DFT results

Calculations on a vacancy–Al defect pair (V_{Zn}–Al_{Zn}) in monoclinic indium gallium zinc oxide in P2/m, monoclinic (Ga and Zn ordered in rows, charge 0, spin 1/2, about C1 symmetry, nucleus: Zn with 4 O at 1.97 to 2.00 Å, 2.0 Å from the atom with the most spin) with r²SCAN on HSE06 geometries (remark: this charge is never the stable one; the isotropic part lacks core polarization) yield an a_iso(⁶⁷Zn) of -15.8 MHz and a ⁶⁷Zn anisotropic hyperfine constant b (A∥ = a + 2b) of -1.50 MHz. Calculations on a vacancy–N defect pair (V_{Zn}–N_{O}) in zinc monoxide (charge 0, spin 1/2, about C1 symmetry, nucleus: Zn with 4 O at 1.93 to 2.07 Å, 2.9 Å from the atom with the most spin) with DD-PBE0 on HSE06 geometries (remark: this charge is never the stable one; the isotropic part lacks core polarization) yield an a_iso(⁶⁷Zn) of 1.62 MHz and a ⁶⁷Zn anisotropic hyperfine constant b (A∥ = a + 2b) of 0.54 MHz.